DFT results

We ran hybrid DFT (HSE06) on a Pb_Zr center in monoclinic ZrO₂ (M_tot = 1 μ_B at q = -1, M_tot = 0 μ_B at q = -2) (remark: one charge is never the lowest (negative U); such energies were too low in their lab check) and found that its vertical luminescence energy for conduction-band electron capture, initial defect charge -1 is 1.40 eV and its vertical electron photoionization energy of the defect in charge state -2 is 3.40 eV.
We ran DD-r2SCAN on a Ga_Si-Hᵢ pair in 4H-SiC (quasi-cubic Si site, spin moment 1 μB in charge state -1 and 0 μB in charge state -2) (remark: one charge is never the lowest (negative U); the pair isn't bound at some charges; such values missed their lab check) and found that its vertical luminescence energy for conduction-band electron capture, initial defect charge -1 is 0.94 eV, its vertical electron photoionization energy of the defect in charge state -2 is 2.43 eV, its vertical photoluminescence energy for hole capture at charge -2 is 1.07 eV and its E_opt (vertical), hole photoionization to the valence band from charge -1 is 2.57 eV.
We ran HISS on a W_Hf-V_Hf pair in monoclinic HfO₂ in P2₁/c (M_tot = 0 μ_B at q = -2, M_tot = 1 μ_B at q = -3) (remark: the host also self-traps holes; such values missed their lab check) and found that its vertical photoluminescence energy for hole capture at charge -3 is 3.29 eV and its E_opt (vertical), hole photoionization to the valence band from charge -2 is 5.39 eV.
We ran DD-r2SCAN on P on Si's site next to a vacancy of Ge in zinc-blende SiGe in F-43m (an ordered alloy, net spin 1 μB at charge 0 and 0 μB at charge -1) (remark: the same atoms are lower as another defect; a lower electronic state was found; such values missed their lab check) and found that its vertical luminescence energy for conduction-band electron capture, initial defect charge 0 is 0.27 eV, its vertical electron photoionization energy of the defect in charge state -1 is 0.88 eV, its vertical photoluminescence energy for hole capture at charge -1 is 0.22 eV and its E_opt (vertical), hole photoionization to the valence band from charge 0 is 0.83 eV.
When a N_O-V_O pair in beta-Ga₂O₃ (4-fold Ga-coordinated O site (mean distance 2.01 Å) and 3-fold Ga-coordinated O site (mean distance 1.87 Å), total magnetic moment 1 μB for q = 0 and 0 μB for q = -1, metastable configuration for q = 0) is calculated with hybrid DFT (HSE06) (remark: one charge is never the lowest (negative U); such energies were too low in their lab check), the vertical luminescence energy for conduction-band electron capture, initial defect charge 0 is 0.54 eV and the vertical electron photoionization energy of the defect in charge state -1 is 3.13 eV.
When W on Ti's site in rutile TiO2 in P42/mnm (net spin 0 μB at charge +2 and 1 μB at charge +1) is calculated with HISS (remark: depends on the cell's size; the host also self-traps holes; such values missed their lab check), the vertical photoluminescence energy for hole capture at charge +1 is 2.26 eV.
We ran HISS on a Nb_Al center in α-Al₂O₃ in R3̄c (M_tot = 2 μ_B at q = 0, M_tot = 3 μ_B at q = -1) (remark: such values missed their lab check) and found that its vertical luminescence energy for conduction-band electron capture, initial defect charge 0 is 1.46 eV, its vertical electron photoionization energy of the defect in charge state -1 is 3.76 eV, its vertical photoluminescence energy for hole capture at charge -1 is 5.68 eV and its E_opt (vertical), hole photoionization to the valence band from charge 0 is 7.98 eV.
We ran DFT (r2SCAN) on an In_Si-S_Si pair in diamond cubic Si in Fd3̄m (M_tot = 0 μ_B at q = +1, M_tot = 1 μ_B at q = 0) (remark: such energies were too low in their lab check) and found that its vertical luminescence energy for conduction-band electron capture, initial defect charge +1 is 0.12 eV, its vertical electron photoionization energy of the defect in charge state 0 is 0.20 eV, its vertical photoluminescence energy for hole capture at charge 0 is 0.58 eV and its E_opt (vertical), hole photoionization to the valence band from charge +1 is 0.66 eV.
When a Co_Y center in cubic Y₂O₃ in Ia3̄ (yttrium site having 6 oxygen neighbours, mean distance 2.28 Å, excess of spin-up over spin-down worth 4 μB at charge 0 and 3 μB at charge -1) is calculated with DD-r2SCAN (remark: such values missed their lab check), the vertical luminescence energy for conduction-band electron capture, initial defect charge 0 is 2.84 eV and the vertical electron photoionization energy of the defect in charge state -1 is 5.37 eV.
We ran DD-r2SCAN on a Mn_Ga-Sn_Ga pair in wurtzite GaN in P6₃mc (M_tot = 3 μ_B at q = +2, M_tot = 4 μ_B at q = +1) (remark: the pair isn't bound at some charges; such values missed their lab check) and found that its vertical luminescence energy for conduction-band electron capture, initial defect charge +2 is 2.38 eV, its vertical electron photoionization energy of the defect in charge state +1 is 3.65 eV and its E_opt (vertical), hole photoionization to the valence band from charge +2 is 1.31 eV.
We ran DFT (r2SCAN) on a Hf_Si-V_N pair in β-Si₃N₄ (nitrogen site having 3 silicon neighbours, mean distance 1.73 Å, excess of spin-up over spin-down worth 1 μB at charge +2 and 0 μB at charge +1) (remark: one charge is never the lowest (negative U); one charge would lose its carrier to a band; such energies were too low in their lab check) and found that its vertical luminescence energy for conduction-band electron capture, initial defect charge +2 is 3.73 eV and its E_opt (vertical), hole photoionization to the valence band from charge +2 is 1.25 eV.
When a Sb_La center in hexagonal La₂O₃ (M_tot = 0 μ_B at q = 0, M_tot = 1 μ_B at q = -1) is calculated with DD-r2SCAN (remark: one charge is never the lowest (negative U); the host also self-traps holes; such values missed their lab check), the vertical photoluminescence energy for hole capture at charge -1 is 2.93 eV.
We ran DFT (r2SCAN) on a N_O-Hᵢ pair in Ga1 In1 O4 Zn1 in P2/m (cation-ordered structure, O site coordinated by 2 Ga + 2 Zn, average distance 2.03 Å, total magnetic moment 1 μB for q = +1 and 0 μB for q = 0, metastable configuration for q = 0) (remark: one charge is never the lowest (negative U); the pair isn't bound at some charges; such energies were too low in their lab check) and found that its vertical luminescence energy for conduction-band electron capture, initial defect charge +1 is 0.16 eV and its E_opt (vertical), hole photoionization to the valence band from charge +1 is 1.63 eV.